Simulation summary

When V on Ge's site in zinc-blende GeSi (space group F-43m) (ordered model, charge -1, 2 unpaired electrons, no free-carrier scattering, 1e20 defects/cm³) is calculated with r2SCAN + T-matrix and Boltzmann transport (remark: this method missed its lab check on dopants that give free carriers; leaves out scattering by the defect's spin or reorientation; the real, disordered material conducts heat much less well), the mode-averaged phonon-defect scattering rate at ν = 0.5 THz is 0.031 ns⁻¹, the mode-averaged phonon-defect scattering rate at ν = 1 THz is 0.53 ns⁻¹, the mode-averaged phonon-defect scattering rate at ν = 1.5 THz is 3.2 ns⁻¹, the mode-averaged phonon-defect scattering rate at ν = 2 THz is 15 ns⁻¹, the mode-averaged phonon-defect scattering rate at ν = 3 THz is 94 ns⁻¹ and the mode-averaged phonon-defect scattering rate at ν = 4 THz is 52 ns⁻¹. We ran r2SCAN + T-matrix and Boltzmann transport on a Na-on-Ga substitution (Na_Ga) in beta-gallium oxide (q = -2 defects on Ga(oct) sites at 1E20/cm³, excl. free-carrier scattering) (remark: this method missed its lab check on dopants that give free carriers; the defect's scattering is probably a little low) and found that its mode-averaged phonon-defect scattering rate at ν = 1.5 THz is 1.4 ns⁻¹, its mode-averaged phonon-defect scattering rate at ν = 2 THz is 5.2 ns⁻¹, its mode-averaged phonon-defect scattering rate at ν = 3 THz is 26 ns⁻¹, its mode-averaged phonon-defect scattering rate at ν = 4 THz is 57 ns⁻¹ and its mode-averaged phonon-defect scattering rate at ν = 6 THz is 87 ns⁻¹. When a vacant P lattice site in zinc-blende gallium phosphide (space group F-43m, cubic) (1×10²⁰ cm⁻³ of defects in the +3 charge state, neglecting phonon-carrier scattering) is calculated with PBEsol (partly with r2SCAN force constants) + T-matrix and Boltzmann transport (remark: the same calculation in r2SCAN missed its lab check on dopants that give free carriers; the defect's scattering is probably a little low; a lower structure may have been missed; this charge state may not be the stable one), the mode-averaged phonon-defect scattering rate at ν = 0.5 THz is 0.14 ns⁻¹, the mode-averaged phonon-defect scattering rate at ν = 1 THz is 2.8 ns⁻¹, the mode-averaged phonon-defect scattering rate at ν = 1.5 THz is 20 ns⁻¹, the mode-averaged phonon-defect scattering rate at ν = 2 THz is 88 ns⁻¹ and the mode-averaged phonon-defect scattering rate at ν = 3 THz is 110 ns⁻¹. When Mo on Al's site in α-Al2O3 (space group R-3c) (charge +3, no free-carrier scattering, 1e20 defects/cm³) is calculated with r2SCAN + T-matrix and Boltzmann transport (remark: this method missed its lab check on dopants that give free carriers; the defect's scattering is probably a little low), the mode-averaged phonon-defect scattering rate at ν = 2 THz is 2.5 ns⁻¹, the mode-averaged phonon-defect scattering rate at ν = 3 THz is 27 ns⁻¹, the mode-averaged phonon-defect scattering rate at ν = 4 THz is 320 ns⁻¹, the mode-averaged phonon-defect scattering rate at ν = 6 THz is 200 ns⁻¹, the mode-averaged phonon-defect scattering rate at ν = 8 THz is 210 ns⁻¹ and the mode-averaged phonon-defect scattering rate at ν = 12 THz is 200 ns⁻¹. When a Pt-on-Ga substitution (Pt_Ga) in cubic gallium arsenide (1×10²⁰ cm⁻³ of defects in the -1 charge state, neglecting phonon-carrier scattering) is calculated with HSE06 (partly with r2SCAN force constants) + T-matrix and Boltzmann transport (remark: the same calculation in r2SCAN missed its lab check on dopants that give free carriers; the defect's scattering is probably a little low; rough, as its electronic state depends on the k-points; the force constants are rough), the mode-averaged phonon-defect scattering rate at ν = 0.5 THz is 0.12 ns⁻¹, the mode-averaged phonon-defect scattering rate at ν = 1 THz is 7.2 ns⁻¹, the mode-averaged phonon-defect scattering rate at ν = 1.5 THz is 41 ns⁻¹, the mode-averaged phonon-defect scattering rate at ν = 2 THz is 98 ns⁻¹, the mode-averaged phonon-defect scattering rate at ν = 3 THz is 58 ns⁻¹ and the mode-averaged phonon-defect scattering rate at ν = 4 THz is 23 ns⁻¹. When a Ni-on-Si substitution (Ni_Si) in 4H-silicon carbide (polytype 4H, Si h-site, defect charge -1, spin 2S = 3, no carrier-phonon scattering, N_def = 1×10²⁰ cm⁻³) is calculated with r2SCAN + T-matrix and Boltzmann transport (remark: this method missed its lab check on dopants that give free carriers; the defect's scattering is probably a little low; leaves out scattering by the defect's spin or reorientation), the mode-averaged phonon-defect scattering rate at ν = 2 THz is 0.16 ns⁻¹, the mode-averaged phonon-defect scattering rate at ν = 3 THz is 1.1 ns⁻¹, the mode-averaged phonon-defect scattering rate at ν = 4 THz is 6.4 ns⁻¹, the mode-averaged phonon-defect scattering rate at ν = 6 THz is 300 ns⁻¹, the mode-averaged phonon-defect scattering rate at ν = 8 THz is 87 ns⁻¹ and the mode-averaged phonon-defect scattering rate at ν = 12 THz is 84 ns⁻¹. When a vacant Al lattice site in wurtzite aluminum nitride (1×10²⁰ cm⁻³ of defects in the -3 charge state, neglecting phonon-carrier scattering) is calculated with PBEsol (partly with r2SCAN force constants) + T-matrix and Boltzmann transport (remark: the same calculation in r2SCAN missed its lab check on dopants that give free carriers; the defect's scattering is probably a little low; a lower structure may have been missed; this charge state may not be the stable one; rough, as a distortion around the defect is nearly unstable), the mode-averaged phonon-defect scattering rate at ν = 2 THz is 3.1 ns⁻¹, the mode-averaged phonon-defect scattering rate at ν = 3 THz is 30 ns⁻¹, the mode-averaged phonon-defect scattering rate at ν = 4 THz is 27 ns⁻¹, the mode-averaged phonon-defect scattering rate at ν = 6 THz is 190 ns⁻¹, the mode-averaged phonon-defect scattering rate at ν = 8 THz is 180 ns⁻¹ and the mode-averaged phonon-defect scattering rate at ν = 12 THz is 140 ns⁻¹. We ran HSE06 (partly with r2SCAN force constants) + T-matrix and Boltzmann transport on interstitial Zn in C (space group Fd-3m) (charge -1, 1 unpaired electron, no free-carrier scattering, 1e20 defects/cm³) (remark: the same calculation in r2SCAN missed its lab check on dopants that give free carriers; leaves out scattering by the defect's spin or reorientation; from a small supercell, whose images affect the defect strongly) and found that its mode-averaged phonon-defect scattering rate at ν = 4 THz is 2.6 ns⁻¹, its mode-averaged phonon-defect scattering rate at ν = 6 THz is 58 ns⁻¹, its mode-averaged phonon-defect scattering rate at ν = 8 THz is 590 ns⁻¹, its mode-averaged phonon-defect scattering rate at ν = 12 THz is 100 ns⁻¹, its mode-averaged phonon-defect scattering rate at ν = 16 THz is 170 ns⁻¹ and its mode-averaged phonon-defect scattering rate at ν = 24 THz is 160 ns⁻¹. When a Mo-on-Zn substitution (Mo_Zn) in wurtzite zinc oxide (space group P63mc, hexagonal) (1×10²⁰ cm⁻³ of defects in the +4 charge state, neglecting phonon-carrier scattering) is calculated with r2SCAN + T-matrix and Boltzmann transport (remark: this method missed its lab check on dopants that give free carriers; the defect's scattering is probably a little low; the change in the bonds probably reaches beyond the atoms calculated; the longest shear waves are probably too slow; rough, as a distortion around the defect is nearly unstable), the mode-averaged phonon-defect scattering rate at ν = 0.5 THz is 0.78 ns⁻¹ and the mode-averaged phonon-defect scattering rate at ν = 1 THz is 7.9 ns⁻¹. We ran PBEsol (partly with r2SCAN force constants) + T-matrix and Boltzmann transport on an As-on-Mg substitution (As_Mg) in B1 magnesium oxide (1×10²⁰ cm⁻³ of defects in the +3 charge state, neglecting phonon-carrier scattering) (remark: the same calculation in r2SCAN missed its lab check on dopants that give free carriers; the defect's scattering is probably a little low) and found that its mode-averaged phonon-defect scattering rate at ν = 2 THz is 1.2 ns⁻¹, its mode-averaged phonon-defect scattering rate at ν = 3 THz is 6.8 ns⁻¹, its mode-averaged phonon-defect scattering rate at ν = 4 THz is 38 ns⁻¹, its mode-averaged phonon-defect scattering rate at ν = 6 THz is 190 ns⁻¹, its mode-averaged phonon-defect scattering rate at ν = 8 THz is 140 ns⁻¹ and its mode-averaged phonon-defect scattering rate at ν = 12 THz is 210 ns⁻¹. When a H substitutional (H_Si) in diamond cubic silicon (defect charge +1, off-center H resembling an interstitial next to a vacancy, scattering by free carriers excluded, 1e20 defects per cm³) is calculated with r2SCAN + T-matrix and Boltzmann transport (remark: this method missed its lab check on dopants that give free carriers; rough, as an atom is too loosely held to be harmonic), the mode-averaged phonon-defect scattering rate at ν = 1 THz is 2.1 ns⁻¹, the mode-averaged phonon-defect scattering rate at ν = 1.5 THz is 28 ns⁻¹, the mode-averaged phonon-defect scattering rate at ν = 2 THz is 620 ns⁻¹, the mode-averaged phonon-defect scattering rate at ν = 3 THz is 140 ns⁻¹, the mode-averaged phonon-defect scattering rate at ν = 4 THz is 130 ns⁻¹ and the mode-averaged phonon-defect scattering rate at ν = 6 THz is 140 ns⁻¹. We ran PBEsol (partly with r2SCAN force constants) + T-matrix and Boltzmann transport on Sr on Ga's site in wurtzite GaN (space group P63mc) (charge -1, no free-carrier scattering, 1e20 defects/cm³) (remark: the same calculation in r2SCAN missed its lab check on dopants that give free carriers; the defect's scattering is probably a little low; from a small supercell, whose images affect the defect strongly) and found that its mode-averaged phonon-defect scattering rate at ν = 1 THz is 0.34 ns⁻¹, its mode-averaged phonon-defect scattering rate at ν = 1.5 THz is 2.3 ns⁻¹, its mode-averaged phonon-defect scattering rate at ν = 2 THz is 15 ns⁻¹, its mode-averaged phonon-defect scattering rate at ν = 3 THz is 190 ns⁻¹, its mode-averaged phonon-defect scattering rate at ν = 4 THz is 63 ns⁻¹ and its mode-averaged phonon-defect scattering rate at ν = 6 THz is 40 ns⁻¹. When an As-on-In substitution (As_In) in w-indium nitride (1×10²⁰ cm⁻³ of defects in the +2 charge state, neglecting phonon-carrier scattering) is calculated with HSE06 (partly with r2SCAN force constants) + T-matrix and Boltzmann transport (remark: the same calculation in r2SCAN missed its lab check on dopants that give free carriers; the defect's scattering is probably a little low), the mode-averaged phonon-defect scattering rate at ν = 0.5 THz is 0.0087 ns⁻¹, the mode-averaged phonon-defect scattering rate at ν = 1 THz is 0.15 ns⁻¹, the mode-averaged phonon-defect scattering rate at ν = 1.5 THz is 0.87 ns⁻¹, the mode-averaged phonon-defect scattering rate at ν = 2 THz is 3.5 ns⁻¹, the mode-averaged phonon-defect scattering rate at ν = 3 THz is 41 ns⁻¹ and the mode-averaged phonon-defect scattering rate at ν = 4 THz is 66 ns⁻¹. When Sb on B's site in zinc-blende BP (space group F-43m) (neutral, 1e20 defects/cm³) is calculated with r2SCAN + T-matrix and Boltzmann transport (remark: this method missed its lab check; rough, as its electronic state depends on the k-points), the mode-averaged phonon-defect scattering rate at ν = 1.5 THz is 1.7 ns⁻¹, the mode-averaged phonon-defect scattering rate at ν = 2 THz is 30 ns⁻¹, the mode-averaged phonon-defect scattering rate at ν = 3 THz is 100 ns⁻¹, the mode-averaged phonon-defect scattering rate at ν = 4 THz is 29 ns⁻¹, the mode-averaged phonon-defect scattering rate at ν = 6 THz is 71 ns⁻¹ and the mode-averaged phonon-defect scattering rate at ν = 8 THz is 120 ns⁻¹. When Er on Ga's site in ZnInGaO4 (space group R3m) (ordered model, neutral, 1e20 defects/cm³) is calculated with PBEsol (partly with r2SCAN force constants) + T-matrix and Boltzmann transport (remark: the same calculation in r2SCAN missed its lab check; the real, disordered material conducts heat much less well), the mode-averaged phonon-defect scattering rate at ν = 0.5 THz is 0.017 ns⁻¹, the mode-averaged phonon-defect scattering rate at ν = 1 THz is 0.35 ns⁻¹, the mode-averaged phonon-defect scattering rate at ν = 1.5 THz is 3.0 ns⁻¹, the mode-averaged phonon-defect scattering rate at ν = 2 THz is 29 ns⁻¹, the mode-averaged phonon-defect scattering rate at ν = 3 THz is 61 ns⁻¹ and the mode-averaged phonon-defect scattering rate at ν = 4 THz is 32 ns⁻¹. When a vacant N lattice site in c-boron nitride (1×10²⁰ cm⁻³ of defects in the +3 charge state, neglecting phonon-carrier scattering) is calculated with r2SCAN + T-matrix and Boltzmann transport (remark: this method missed its lab check on dopants that give free carriers; the defect's scattering is probably a little low; a lower structure may have been missed; this charge state may not be the stable one), the mode-averaged phonon-defect scattering rate at ν = 3 THz is 0.47 ns⁻¹, the mode-averaged phonon-defect scattering rate at ν = 4 THz is 1.5 ns⁻¹, the mode-averaged phonon-defect scattering rate at ν = 6 THz is 8.4 ns⁻¹, the mode-averaged phonon-defect scattering rate at ν = 8 THz is 28 ns⁻¹, the mode-averaged phonon-defect scattering rate at ν = 12 THz is 130 ns⁻¹ and the mode-averaged phonon-defect scattering rate at ν = 16 THz is 230 ns⁻¹.